First-principles data

acidic Ta–O hydrolysis (cluster: TaO(OH)₂-OTaO(OH)₂, model for: Ta₂O₅, etchant: aq. H₃O⁺), hydrolytic pathway, 1 M etchant, 6 added explicit waters | ωB97M-V/SMD//B3LYP-D4 (remark: this method missed its lab check; the change with temperature is unreliable; the metal has fewer neighbors than in many solids, so may react far more easily than its film; the metal may hold too few waters; ωB97M-V's barriers on metals are below measured ones; forms with a further bridge, which can be much lower, were left out) | Gibbs energy barrier at 80 °C (largest rise from the reactants or any minimum reached first): 66.2 kJ/mol | log10 of the Eyring rate per bond in s⁻¹ (80 °C, 1 mol/L of etchant): 3.1 | Gibbs energy barrier at 160 °C (largest rise from the reactants or any minimum reached first): 66.7 kJ/mol | log10 of the Eyring rate per bond in s⁻¹ (160 °C, 1 mol/L of etchant): 4.9
rupture of the Si–N linkage upon OH⁻ attack on Si(OH)₃–NHSiH₃ (a molecular model of silicon nitride) in aqueous media, 1 M etchant, 6 more waters treated explicitly, associative channel | ωB97M-V/SMD//B3LYP-D4 (remark: this method missed its lab check; the change with temperature is unreliable; ωB97M-V's Si-N barriers are far below those from measured etch rates) | Gibbs energy barrier at 80 °C (largest rise from the reactants or any minimum reached first): 65.3 kJ/mol | log10 of the Eyring rate per bond in s⁻¹ (80 °C, 1 mol/L of etchant): 3.2
aqueous reaction of water with the WO₃ model cluster WO₂(OH)-OWO₂OH that breaks the W–O bond, +4 explicit H2O, pure H2O, hydrolysis | ωB97M-V/SMD//B3LYP-D4 (remark: this method missed its lab check; the change with temperature is unreliable; the metal has fewer neighbors than in many solids, so may react far more easily than its film; the metal may hold too few waters; ωB97M-V's barriers on metals are below measured ones; forms with a further bridge, which can be much lower, were left out) | Gibbs energy barrier at 80 °C (largest rise from the reactants or any minimum reached first): 43.4 kJ/mol | log10 of the Eyring rate per bond in s⁻¹ (80 °C, in pure water): 6.4 | Gibbs energy barrier at 160 °C (largest rise from the reactants or any minimum reached first): 44.2 kJ/mol | log10 of the Eyring rate per bond in s⁻¹ (160 °C, in pure water): 7.6
the aqueous cleavage of the Ge-Si bond of GeH(SiH3)(OH)-SiH3 (a cluster model of SiGe) by F⁻ with NH4⁺, 3 further explicit waters, etchant at 1 mol/L, its parts already together, direct path with no adduct | ωB97M-V/SMD//B3LYP-D4 (remark: this method missed its lab check; the change with temperature is unreliable; rough, as its top isn't a saddle; ωB97M-V's barriers for Ge and SiGe are far above those from measured etch rates) | Gibbs energy barrier at 80 °C (largest rise from the reactants or any minimum reached first): 145.2 kJ/mol | log10 of the Eyring rate per bond in s⁻¹ (80 °C, 1 mol/L of preassociated etchant): -8.6
Si–Si bond rupture in aqueous medium with OH⁻ as the etching species (silicon represented by the cluster SiF₃–SiH₂F), 1 M etchant, 3 more waters treated explicitly, associative channel | ωB97M-V/SMD//B3LYP-D4 (remark: this method missed its lab check; the change with temperature is unreliable) | Gibbs energy barrier at 80 °C (largest rise from the reactants or any minimum reached first): 76.9 kJ/mol | log10 of the Eyring rate per bond in s⁻¹ (80 °C, 1 mol/L of etchant): 1.5
H₃PO₄-induced splitting of the Si–N bond in a water-solvated silicon nitride cluster (SiF₃-N(SiH₃)₂), 1 M etchant, 2 more waters treated explicitly, associative channel | ωB97M-V/SMD//B3LYP-D4 (remark: this method missed its lab check; the change with temperature is unreliable; ωB97M-V's Si-N barriers are far below those from measured etch rates) | Gibbs energy barrier at 80 °C (largest rise from the reactants or any minimum reached first): 47.9 kJ/mol | log10 of the Eyring rate per bond in s⁻¹ (80 °C, 1 mol/L of etchant): 5.8 | Gibbs energy barrier at 160 °C (largest rise from the reactants or any minimum reached first): 65.2 kJ/mol | log10 of the Eyring rate per bond in s⁻¹ (160 °C, 1 mol/L of etchant): 5.1
attack of aqueous HF₂⁻, accompanied by NH₄⁺, that breaks the Ge–Ge bond of the Ge cluster model Ge(OH)₃-GeH₃, 3 additional explicit water molecules, 1 M preassociated etchant, associative pathway | ωB97M-V/SMD//B3LYP-D4 (remark: this method missed its lab check; the change with temperature is unreliable; ωB97M-V's barriers for Ge and SiGe are far above those from measured etch rates) | Gibbs energy barrier at 80 °C (largest rise from the reactants or any minimum reached first): 158.8 kJ/mol | log10 of the Eyring rate per bond in s⁻¹ (80 °C, 1 mol/L of preassociated etchant): -10.6
the aqueous cleavage of the Si-P bond of SiF3-PH2 (a cluster model of phosphorus-doped silicon) by OH⁻, 3 further explicit waters, etchant at 1 mol/L, associative path | ωB97M-V/SMD//B3LYP-D4 (remark: this method missed its lab check; the change with temperature is unreliable) | Gibbs energy barrier at 80 °C (largest rise from the reactants or any minimum reached first): 56.0 kJ/mol | log10 of the Eyring rate per bond in s⁻¹ (80 °C, 1 mol/L of etchant): 4.6
the aqueous cleavage of the Hf-O bond of Hf(OH)3-OHf(OH)3 (a cluster model of HfO2) by F⁻, 2 further explicit waters, etchant at 1 mol/L, a path on which the metal first binds the new group | ωB97M-V/SMD//B3LYP-D4 (remark: this method missed its lab check; the change with temperature is unreliable; the metal has fewer neighbors than in many solids, so may react far more easily than its film; the metal may hold too few waters; ωB97M-V's barriers on metals are below measured ones; forms with a further bridge, which can be much lower, were left out) | Gibbs energy barrier at 80 °C (largest rise from the reactants or any minimum reached first): 57.5 kJ/mol | log10 of the Eyring rate per bond in s⁻¹ (80 °C, 1 mol/L of etchant): 4.4
In-O bond breaking by F⁻(aq) in In₂O₃ modeled as an In(OH)₂(H₂O)-OIn(OH)₂(H₂O) cluster, 3 added explicit waters, c(etchant) = 1 mol/L, via initial addition of the new group to the metal | ωB97M-V/SMD//B3LYP-D4 (remark: this method missed its lab check; the change with temperature is unreliable; the metal has fewer neighbors than in many solids, so may react far more easily than its film; the metal may hold too few waters; ωB97M-V's barriers on metals are below measured ones; forms with a further bridge, which can be much lower, were left out) | Gibbs energy barrier at 80 °C (largest rise from the reactants or any minimum reached first): 39.2 kJ/mol | log10 of the Eyring rate per bond in s⁻¹ (80 °C, 1 mol/L of etchant): 7.1
the aqueous cleavage of the Si-Ge bond of SiH2(GeH3)-GeH3 (a cluster model of SiGe) by OH⁻, 2 further explicit waters, etchant at 1 mol/L, associative path | ωB97M-V/SMD//B3LYP-D4 (remark: this method missed its lab check; the change with temperature is unreliable; ωB97M-V's barriers for Ge and SiGe are far above those from measured etch rates) | Gibbs energy barrier at 80 °C (largest rise from the reactants or any minimum reached first): 50.5 kJ/mol | log10 of the Eyring rate per bond in s⁻¹ (80 °C, 1 mol/L of etchant): 5.4
the aqueous cleavage of the Si-O bond of SiF3-OAl(OH)3⁻ (a cluster model of a silicate of Al) by HF with H3O⁺, 3 further explicit waters, etchant at 1 mol/L, its parts already together, associative path | ωB97M-V/SMD//B3LYP-D4 (remark: this method missed its lab check; the change with temperature is unreliable; the metal has fewer neighbors than in many solids, so may react far more easily than its film; the metal may hold too few waters; forms with a further bridge, which can be much lower, were left out) | Gibbs energy barrier at 80 °C (largest rise from the reactants or any minimum reached first): 41.4 kJ/mol | log10 of the Eyring rate per bond in s⁻¹ (80 °C, 1 mol/L of preassociated etchant): 6.8
reaction of Si(OH)₂F-OH with HF and HCl in water that cleaves its Si-O bond, 3 additional explicit water molecules, 1 M preassociated etchant, associative pathway | ωB97M-V/SMD//B3LYP-D4 (remark: this method missed its lab check; the change with temperature is unreliable) | Gibbs energy barrier at 80 °C (largest rise from the reactants or any minimum reached first): 54.6 kJ/mol | log10 of the Eyring rate per bond in s⁻¹ (80 °C, 1 mol/L of preassociated etchant): 4.8
B-O bond-breaking reaction in wet etching of borosilicate glass (modeled as a B(OH)₂-OSi(OH)₃ cluster) by aqueous HF₂⁻, etchant at 1 mol/L, no additional explicit waters, associative path | ωB97M-V/SMD//B3LYP-D4 (remark: this method missed its lab check; the change with temperature is unreliable; with so few waters the barrier may be far off) | Gibbs energy barrier at 80 °C (largest rise from the reactants or any minimum reached first): 55.2 kJ/mol | log10 of the Eyring rate per bond in s⁻¹ (80 °C, 1 mol/L of etchant): 4.7
the aqueous cleavage of the Si-O bond of Si(OH)F2-OSiH3 (a cluster model of SiO2) by acid hydrolysis with H3O⁺, 2 further explicit waters, etchant at 1 mol/L, associative path | ωB97M-V/SMD//B3LYP-D4 (remark: this method missed its lab check; the change with temperature is unreliable; probably too high, as the hydronium must stay beside the bond) | Gibbs energy barrier at 80 °C (largest rise from the reactants or any minimum reached first): 87.2 kJ/mol | log10 of the Eyring rate per bond in s⁻¹ (80 °C, 1 mol/L of etchant): 0.0 | Gibbs energy barrier at 160 °C (largest rise from the reactants or any minimum reached first): 102.5 kJ/mol | log10 of the Eyring rate per bond in s⁻¹ (160 °C, 1 mol/L of etchant): 0.6
the aqueous cleavage of the Si-N bond of Si(OH)3-NHSi(OH)3 (a cluster model of silicon nitride) by HO2⁻ (keeping its O-O bond), 3 further explicit waters, etchant at 1 mol/L, associative path | ωB97M-V/SMD//B3LYP-D4 (remark: this method missed its lab check; the change with temperature is unreliable; ωB97M-V's Si-N barriers are far below those from measured etch rates) | Gibbs energy barrier at 80 °C (largest rise from the reactants or any minimum reached first): 50.5 kJ/mol | log10 of the Eyring rate per bond in s⁻¹ (80 °C, 1 mol/L of etchant): 5.4
acid hydrolysis of the Ti–N bond by aqueous H₃O⁺ in the Ti(OH)₃-NHTi(OH)₃ cluster model of an oxidized titanium nitride surface, hydrolytic pathway, 1 M etchant, 3 added explicit waters | ωB97M-V/SMD//B3LYP-D4 (remark: this method missed its lab check; the change with temperature is unreliable; rough, as its top isn't a saddle; the metal has fewer neighbors than in many solids, so may react far more easily than its film; the metal may hold too few waters; ωB97M-V's barriers on metals are below measured ones; forms with a further bridge, which can be much lower, were left out) | Gibbs energy barrier at 80 °C (largest rise from the reactants or any minimum reached first): 30.2 kJ/mol | log10 of the Eyring rate per bond in s⁻¹ (80 °C, 1 mol/L of etchant): 8.4 | Gibbs energy barrier at 160 °C (largest rise from the reactants or any minimum reached first): 30.3 kJ/mol | log10 of the Eyring rate per bond in s⁻¹ (160 °C, 1 mol/L of etchant): 9.3
aqueous scission of the silicon–oxygen bond in SiF₃-OSiH₃ (a molecular model for SiO₂) by H₃PO₄ in the presence of H₃O⁺, 3 additional explicit water molecules, 1 M preassociated etchant, associative pathway | ωB97M-V/SMD//B3LYP-D4 (remark: this method missed its lab check; the change with temperature is unreliable; rough, as its top isn't a saddle) | Gibbs energy barrier at 80 °C (largest rise from the reactants or any minimum reached first): 71.7 kJ/mol | log10 of the Eyring rate per bond in s⁻¹ (80 °C, 1 mol/L of preassociated etchant): 2.3 | Gibbs energy barrier at 160 °C (largest rise from the reactants or any minimum reached first): 87.5 kJ/mol | log10 of the Eyring rate per bond in s⁻¹ (160 °C, 1 mol/L of preassociated etchant): 2.4